Calculated properties

According to HSE06, Zr on Hf's site next to Zr on Hf's site in monoclinic HfO2 (P21/c) (net spin 0 μB at charge 0 and 1 μB at charge -1) (remark: the host also self-traps holes; such values missed their lab check) has an emission width at 0 K (hole capture at charge -1) of 0.53 eV. According to DD-PBE0 on HSE06 geometries, a complex of a substitutional F impurity at the O site and a H interstitial defect in theta-alumina (charge -1, spin 1/2, on the O site with 3 Al at a mean 1.83 Å, about C1 symmetry, nucleus: Al with 3 O at 1.76 to 1.80 Å and 1 F at 1.93 Å, with the most spin) (remark: this charge is never the stable one; the isotropic part lacks core polarization) has an isotropic ²⁷Al hyperfine coupling a of 675 MHz and an axial ²⁷Al hyperfine coupling b (A∥ = a + 2b) of 29.8 MHz. At the one-shot HSE06 on r2SCAN+rVV10 orbitals and geometries level, a free-standing (101) slab of polar orthorhombic (Pca21) Hf0.5Zr0.5O2 with 8 cation layers (polarization along the c axis, alternating Hf/Zr layers, coverage of 3 HF per 37 Å² on each surface) (remark: this method missed its lab check; it may have no barrier to the lower form; sensitive to the arrangement of H; only metastable; the k-mesh can miss a band edge) shows an ionisation energy (from the bulk band edge, polarization's positive face) of 6.74 eV and an ionisation energy (from the bulk band edge, polarization's negative face) of 9.22 eV. According to HSE06 ΔSCF on r2SCAN geometries, a complex of a substitutional Be impurity and a H interstitial defect in cubic diamond (carbon) (charge -1, atom: C with 1 H at 1.12 Å, 3 C at 1.52 to 1.53 Å and 1 Be at 1.87 Å, 1.1 Å from the defect) (remark: such values missed their lab check; one k-point can split like atoms by about 0.3 eV; it made C-H's shift too negative) has a core-level C 1s binding-energy shift (relative to the perfect crystal) of -1.37 eV.